Simulation summary

According to PET-MAD (a learned potential), O-covered Ru(0001) under a strain of -2% has an O adatom adsorption energy (1/4 ML) of -3.48 eV, a differential O chemisorption energy (1/4 → 1/2 ML) of -3.32 eV, a differential adsorption energy of oxygen on going from 1/2 to 1 monolayer of -2.23 eV and a vertical vibrational frequency of oxygen at a coverage of 1/4 monolayer of 523 cm^-1.

At the PET-MAD (a learned potential) level, atomic oxygen on the Tc monolayer supported on Co/Ru(0001) shows an O adatom adsorption energy (1/4 ML) of -4.50 eV, a differential O chemisorption energy (1/4 → 1/2 ML) of -4.23 eV, a differential adsorption energy of oxygen on going from 1/2 to 1 monolayer of -3.96 eV and a vertical vibrational frequency of oxygen at a coverage of 1/4 monolayer of 511 cm^-1.

According to r²SCAN, O-covered Ni(111) under a strain of +4% has an O adatom adsorption energy (1/4 ML) of -2.59 eV and a ΔWF at 1/4 ML coverage of 0.81 eV.

According to the mean of r²SCAN and BEEF-vdW, oxygen on a monolayer of Re on Cu on Re(0001) has an O adatom adsorption energy (1/4 ML) of -3.57 eV, a differential O chemisorption energy (1/4 → 1/2 ML) of -3.53 eV, a differential adsorption energy of oxygen on going from 1/2 to 1 monolayer of -3.04 eV, a ΔWF at 1/4 ML coverage of -0.13 eV, a vertical vibrational frequency of oxygen at a coverage of 1/4 monolayer of 511 cm^-1 and an E(swapped) − E(unswapped) for the top two layers under oxygen of -0.072 eV per atom.

According to r²SCAN (four layers), O/Re(0001) has an O adatom adsorption energy (1/4 ML) of -3.84 eV, a differential O chemisorption energy (1/4 → 1/2 ML) of -3.72 eV, a differential adsorption energy of oxygen on going from 1/2 to 1 monolayer of -3.30 eV and a ΔWF at 1/4 ML coverage of 0.10 eV.

According to the mean of r²SCAN and BEEF-vdW, O-covered Ta(110) under a strain of +2% has an O adatom adsorption energy (1/4 ML) of -5.13 eV, a ΔWF at 1/4 ML coverage of -0.38 eV and an E(swapped) − E(unswapped) for the top two layers under oxygen of 0.00 eV per atom.

According to the mean of r²SCAN and BEEF-vdW, O/Pt(111) has an O adatom adsorption energy (1/4 ML) of -1.06 eV, a differential O chemisorption energy (1/4 → 1/2 ML) of -0.527 eV, a differential adsorption energy of oxygen on going from 1/2 to 1 monolayer of 0.598 eV, a ΔWF at 1/4 ML coverage of 0.12 eV, a vertical vibrational frequency of oxygen at a coverage of 1/4 monolayer of 461 cm^-1 and an E(swapped) − E(unswapped) for the top two layers under oxygen of 0.00 eV per atom.

According to PET-MAD (a learned potential), O on Pd–Co–Pd(111) has an O adatom adsorption energy (1/4 ML) of -1.83 eV, a differential O chemisorption energy (1/4 → 1/2 ML) of -1.33 eV, a differential adsorption energy of oxygen on going from 1/2 to 1 monolayer of -0.0613 eV and a vertical vibrational frequency of oxygen at a coverage of 1/4 monolayer of 451 cm^-1.